Calculated properties

r²SCAN+rVV10 gives a parallel InSe bilayer along the AbbA BccB → AbbA CaaC sliding path (under a vertical pressure of 1 GPa, sites lettered from the bottom, anions in capitals) (remark: this method missed its lab check) a width of a shear domain wall (Frenkel-Kontorova model) of 2.84 nm. HSE06 on r²SCAN geometries predicts that an O atom (bonded to 2 In and 1 Zn; 3.99 Å from the defect) at an O vacancy holding one H (charge -1; as H on metal; the missing O was bonded to 2 In and 2 Zn; nearest metals Zn at 1.9 Å, Zn at 2.0 Å, In at 2.2 Å, In at 2.4 Å and Zn at 3.3 Å) in amorphous ternary oxide containing indium and zinc in a mole ratio of 1 to 2 (remark: such values missed their lab check; a learned potential made the glass; it may ionize in a larger cell; metals trap two of the electrons, and in HSE06 such forms are almost never as stable as charge +1; the sign means little, as η is near 1) has a quadrupole coupling C_Q of ¹⁷O of 2.28 MHz. ωB97M-V without VV10//ωB97X-D3(BJ) gives gaseous GaH(OH2) (name: aquahydridogallium) (remark: not checked against measurements) a mean static electronic polarizability of 7.79 Å³. HSE06 hybrid DFT predicts that an As dangling bond (backed by one Al, one Ga and one In) with added F near the interface of Al2O3 on As-terminated In0.5Ga0.5As(001) (1.1 Å into the In0.5Ga0.5As from interface 1, the upper As-terminated (001) face of In0.5Ga0.5As against Al2O3) (remark: one site in one model; the passivant doesn't stay bonded at the defect; the defect moves or rebonds away from this site) has a net spin moment (charge state 0) of 0.00 μB, a length of the F atom's shortest bond, to Al (charge state 0) of 1.722 Å and an intrinsic atomic orbital (IAO) charge of the F atom (charge state 0) of -0.59 e. r²SCAN ΔSCF on r²SCAN+rVV10 geometries predicts that an S atom (bonded to H and C, and to Cu of the surface) of intact adsorbed BuSH on pristine copper (111) substrate (coverage 1.14 per nm²) (remark: its lab check passed, but had no case like this) has a core-level S 2p3/2 binding energy (from the Fermi level, calibrated to one measured line) of 163.63 eV. optB88-vdW//rev-vdW-DF2 predicts that the reaction Ir(MeCp)(cod)(g) + 7 N2H4(g) → Ir(s) + 14 HCN(g) + 33/2 H2(g) (cod: 1,5-cyclooctadiene) (remark: this method missed its lab check, putting depositions too far uphill) has an electronic reaction energy of 15.40 eV, a reaction free energy with each gas at 1 bar (200 °C) of -4.47 eV, a reaction free energy with each gas at 1 bar (300 °C) of -7.67 eV and a reaction free energy with each gas at 1 bar (400 °C) of -10.91 eV. DFT-LDA predicts that an uncharged 180° domain wall in a CuInP2S6-type monolayer of CuInP2S6 (at +4% biaxial strain, started between two rows of mobile ions, two walls per 4 cells) (remark: not checked against measurements; the wall may be at a saddle, and functionals differ widely) has a wall energy (negative if stripes are preferred) of -17.68 meV/Å, a wall width (from the steepest gradient between rows) of 5.4 Å and a peak polar displacement between the walls as a share of the uniform layer's of 1.03. r²SCAN-D4//ωB97X-D3(BJ) gives the dissociation of an isolated TaOBr<sub>2</sub> molecule into TaOBr and Br⁻ upon capture of a free electron (remark: not checked against measurements; a ground state's spin is unsure) a thermochemical threshold energy at 0 K of 1.33 eV.